{"compound": "Hf4ZrCu", "space_group": "P4/mmm", "system": "Ta substituting for Zr, 1 in 4", "method": "SOGGA", "remark": "doubtful: it includes the strain energy of another functional's geometry", "substitutional energy [eV]": 0.56}
{"compound": "Bi9La2Sr", "space_group": "P4/mmm", "system": "germanium substituting for bismuth (site 2 of 4), 1 in every 18 substituted", "method": "AM05", "average DOS within approximately ±0.4 eV of the Fermi level [states/eV per atom]": 0.533}
{"compound": "Y5SiSe4", "space_group": "I4/m", "system": "(100) surface, 18.1 Å film", "method": "HSE06", "remark": "doubtful: it includes the strain energy of another functional's geometry", "surface energy [J/m²]": 0.94}
{"compound": "Sn2Pd2La", "space_group": "C2/m", "method": "TM", "remark": "doubtful: it includes the strain energy of another functional's geometry", "heat of formation [eV atom⁻¹]": -0.84}